Calculated properties

When Zr3Si3TeSe2 (P4/nmm) is calculated with r2SCAN+rVV10, the magnetic moment per atom is 0.0 Bohr magnetons per atom.
When the (210) face of Bi2TiO5 (Cm) is calculated with r²SCAN, the surface energy σ is 0.8 J m⁻².
We ran r²SCAN on KCu3WS4 (P2) and found that its B0 is 23 GPa.
We ran r²SCAN on the (0001) face of HfZrC (P3m1) and found that its surface energy σ is 1.7 J m⁻².
When SbAsO4 (Pnma) is calculated with r²SCAN, the density is 4.58 g/cc, the energy relative to competing phases is 33 meV atom⁻¹ and the atomisation energy per atom is 4.15 eV per atom.
When the (001) surface of TiNb4S4 (P-1) is calculated with RPBE, the RPBE-calculated hydrogen adsorption energy ΔE_H* is 0.02 eV.
We ran evGW0 on alpha-gallium oxide (R-3c) and found that its calculated VBM–CBM gap is 5.5 eV. Measurements on Ga2O3 (R-3c) find a band gap of 5.1 eV (α, corundum).
When Cs2NdTbTe4 (P2/m) is calculated with r²SCAN, the shear modulus of elasticity is 17 GPa and the Young's modulus is 42 GPa.